Computed values

formula, symmetry, case, lab value, functional, remark, result
tetragonal Ta2Hf3C3N2, I4/mmm, -, -, N12, -, electronic density of states near the Fermi level (within about 0.2 eV) 0.300 states/eV per atom
D022 VPt3, I4/mmm, -1.2% biaxial strain in the (001) plane, "unstrained VPt3 (phase not stated): ordered moment 1 μB (for V, 1.7 K, atomically ordered)", GGA-PBEsol, -, electronic density of states near the Fermi level (within about 0.2 eV) 0.902 states/eV per atom; ⟨v_F⟩ 3.266 10⁵ m/s; electron spin polarization in an energy window around E_F 25.33 %; largest single-site spin moment (m_max) 0.540 Bohr magnetons; strain energy 4.944 meV per atom; ⟨σ_∥⟩ (tension positive) -4.912 GPa
orthorhombic ordered In0.5Ga0.5As, Cmmm, -, -, GGA-PBEsol, -, electronic density of states near the Fermi level (within about 0.2 eV) 0.489 states/eV per atom
monoclinic PtTiGe, P2_1/m, -, -, GGA-PBEsol, -, electronic density of states near the Fermi level (within about 0.2 eV) 0.685 states/eV per atom; Hill shear modulus 55.74 GPa; VRH-averaged elastic modulus E 150.7 GPa; Hill-averaged Poisson ratio 0.351; polycrystalline longitudinal elastic wave velocity v_l 4.602 km s⁻¹; isotropic aggregate V_S 2.203 km s⁻¹
monoclinic NiIrZr2Ge4, Pm, -, -, LDA, -, electronic density of states near the Fermi level (within about 0.2 eV) 0.364 states/eV per atom
tetragonal NiMo2, I4/mcm, -0.8% isotropic strain within the (001) plane, -, LDA, -, electronic density of states near the Fermi level (within about 0.2 eV) 1.062 states/eV per atom
monoclinic Nb2PtS4Se2, C2/m, -, -, r2SCAN+SOC, -, electronic density of states near the Fermi level (within about 0.2 eV) 0.171 states/eV per atom
tetragonal Mn3Ta5, P4/mmm, -, -, vdW-DF-C09, -, electronic density of states near the Fermi level (within about 0.2 eV) 0.376 states/eV per atom
Lu5Cu4Al, P4/mmm, -, -, GGA-PBEsol, -, electronic density of states near the Fermi level (within about 0.2 eV) 0.577 states/eV per atom
γ-molybdenum monocarbide, P-6m2, -, -, LDA, -, electronic density of states near the Fermi level (within about 0.2 eV) 0.209 states/eV per atom; ⟨v_F⟩ 5.793 10⁵ m/s
tetragonal AlNi3Y2Ge4, P-4m2, -, -, vdW-DF-cx, doubtful, electronic density of states near the Fermi level (within about 0.2 eV) 0.328 states/eV per atom
RhPdO2, R-3m, -0.8% uniaxial strain along [0001], -, HSE, -, electronic density of states near the Fermi level (within about 0.2 eV) 0.090 states/eV per atom
hcp Pt, P63/mmc, -, -, GW (G₀W₀@PBEsol), -, electronic density of states near the Fermi level (within about 0.2 eV) 1.790 states/eV per atom
tetragonal AgAuTi, I4mm, with the lattice vectors of ScAuAg, -, GGA-PBEsol, -, electronic density of states near the Fermi level (within about 0.2 eV) 0.640 states/eV per atom; ⟨v_F⟩ 2.252 10⁵ m/s; electron spin polarization in an energy window around E_F 39.76 %; elastic stiffness constant C11 102.1 GPa; elastic stiffness constant C12 111.4 GPa; elastic stiffness constant C13 65.57 GPa
tetragonal Pd7CoSi2, I4/mmm, -, -, PBEsol+SOC, doubtful, electronic density of states near the Fermi level (within about 0.2 eV) 0.676 states/eV per atom
trigonal NiPt2Co3, P3m1, -, -, OFR2, -, electronic density of states near the Fermi level (within about 0.2 eV) 0.989 states/eV per atom; electron spin polarization in an energy window around E_F -65.05 %; largest single-site spin moment (m_max) 1.974 Bohr magnetons